HSE06 on r²SCAN+rVV10 geometries gives Al-substituted m-phase ZrO₂ (P21/c) with an Al cation fraction of 6.25% and a compensating O-vacancy fraction of 1.56% (coherent with the (001) plane of the polar phase at 0% biaxial strain, in its own most stable orientation, one SQS supercell (Zr₃₀Al₂O₆₃)) (remark: not checked against measurements) a calculated bandgap energy (counting any defect levels) of 5.19 eV.
LAK on r²SCAN geometries predicts that an In atom (bonded to 5 O; 2.73 Å from the defect) at interstitial H (charge -1; as H on metal; nearest metals Zn at 1.6 Å, Zn at 1.8 Å, In at 2.7 Å, In at 2.7 Å and Zn at 3.2 Å) in amorphous InGaZnO₄ (a-InGaZnO₄) (remark: such values missed their lab check, which had only other elements; a learned potential made the glass; usually not the lowest form at this charge; includes a lasting rearrangement of the glass) has a ¹¹⁵In quadrupolar coupling constant C_Q of 260 MHz.
r²SCAN+rVV10 predicts that a slab model of the antipolar orthorhombic Pbca HfO₂ (001) surface (free-standing, 6 cation layers) (planes indexed in a 10.0 × 5.2 × 5.0 Å lattice, strained by -3% along both in-plane axes, bare surfaces) (remark: not checked against measurements) has an average bond length of 2-fold coordinated surface O of 1.99 Å, an average q_Bader of surface O bound to 2 cations of -1.27 e, an average bond length of 3-fold coordinated surface O of 2.11 Å, an average q_Bader of surface O bound to 3 cations of -1.31 e, an average bond length of 4-fold coordinated surface O of 2.18 Å and an average q_Bader of surface O bound to 4 cations of -1.34 e.
rev-vdW-DF2 gives the δ-Ni₂Si(100) slab in which one Ni atom 4.4 Å below the Ni-terminated surface is replaced by Mo (axes chosen so that b < a < c) (remark: this method missed its lab check on pure metals; the clean slab may be magnetic) an energy to replace one nickel atom with molybdenum, using solid molybdenum and ferromagnetic solid nickel as reservoirs of 1.05 eV.
harmonic transition-state theory on RPBE//rev-vdW-DF2 gives the elementary step CH₃C(CH)C(CH₃)CHO* + * → CH₃C(C)C(CH₃)CHO* + H* on Ru(101̄5) a log10(kf/s⁻¹) at 200 °C of 13.0, a log10(kf/s⁻¹) at 300 °C of 13.1, a log10(kf/s⁻¹) at 400 °C of 13.1 and a log10 of the backward rate constant in site⁻¹ s⁻¹ at 300 °C and unit coverages of 4.8.
DFT (r2SCAN) gives C at the metal/ceramic-type coincidence boundary joining Rh(111) to the Si-terminated (111) face of 3C-SiC (1 solute per 0.75 nm², 4:3 surface unit cell match, twist angle 30°, SiC strain 0.7% and 0.7%) (remark: this method missed its lab check; an idealized interface, with no sites tried inside the SiC; the conductor would break within itself first) a ΔW_sep per solute atom (Rice-Wang), solute on the Rh fracture surface, negative for embrittlement of -0.36 eV and a change in work of separation per unit area (solute on the Rh fracture surface) of -0.08 J/m².
PBEsol (partly with r²SCAN force constants) + T-matrix and Boltzmann transport gives a P-on-Al substitution (P_Al) in w-aluminum nitride (charge state -2, off-center P, free-carrier scattering neglected, defect concentration 1×10²⁰ cm⁻³, directionally averaged) (remark: the same calculation in r2SCAN missed its lab check on dopants that give free carriers) a phonon thermal conductivity at room temperature with the defect's mass mismatch but unchanged force constants of 307 W m⁻¹ K⁻¹.
HSE06-D3(BJ)//r²SCAN+rVV10 gives the etch reaction YF3(s) + 2 pyridine(g) → YF3(py)2(g) (py = pyridine) of periodic bulk crystal of YF₃ in Pnma (remark: only r2SCAN+rVV10 has a lab check's verdict) an overall energy of reaction per atom etched of 1.98 eV.